Simulation summary

Task: estimate the r2SCAN meta-GGA result for Hf3Sb [I-4].
Answer: formation energy -0.44 eV/atom

Task: estimate the r2SCAN meta-GGA result for Al4NiNd2Ge2 [I4/mmm].
Answer: formation energy -0.69 eV/atom

Task: estimate the r2SCAN meta-GGA result for Fe2DySiC [Cmcm].
Answer: formation energy -0.46 eV/atom

Q: What does HSE06 hybrid DFT give for Ga2Mg2CaN4 [P42/m]?
A: The formation energy is -0.70 eV/atom.

Task: estimate the r2SCAN meta-GGA result for lithium antimonate (LiSbO3) [Pnna].
Answer: formation energy -1.85 eV/atom

Q: What does r2SCAN meta-GGA give for RuY6O12 [R-3]?
A: The formation energy is -3.28 eV/atom.

Q: What does r2SCAN+rVV10 give for PtLaBa2 [P4/nmm]?
A: The formation energy is -0.60 eV/atom.

Task: estimate the r2SCAN+rVV10 result for BiLa2Te5 [Amm2].
Answer: formation energy -1.20 eV/atom